Simulation summary

HSE06 gives the (112) face of scheelite-type WSrO4 (O termination above O, from the bulk band edges) an E_vac − E_CBM of 2.39 eV.
HSE06 predicts that the (01-12) face of Na2HfO6H6 [R-3] (H termination above O and Na, from the bulk band edges) has an E_vac − E_CBM of -0.09 eV.
HSE06 predicts that the (001) face of AlZn2CuSe4 [I-42m] (half a layer of Zn termination above 2 Se, from the bulk band edges) has an E_vac − E_CBM of 3.42 eV.
r2SCAN predicts that the (001) face of MgBiO3 [P21/c] (MgO termination above MgO, from the bulk band edges) has an E_vac − E_CBM of 4.39 eV.
r2SCAN predicts that the (110) face of ScYGeO5 [C2/c] (O termination above YGeO, from the bulk band edges) has an E_vac − E_CBM of 2.17 eV.
r2SCAN+rVV10 gives the (100) surface of CsSnI3 [P4/mbm] (ending in I over CsSnI, from the bulk band edges) an E_vac − E_CBM of 4.03 eV.
HSE06 gives the (001) face of YbCs2Cl4 [I4/mmm] (Cl termination above Cs, from the bulk band edges) (remark: The ionisation energy lies outside the usual range, so it may be wrong) an E_vac − E_CBM of 0.67 eV.
HSE06 gives the (001) face of C2H10CdCl4N2 [P21/c] (HCl termination above H, from the bulk band edges) an E_vac − E_CBM of 2.90 eV.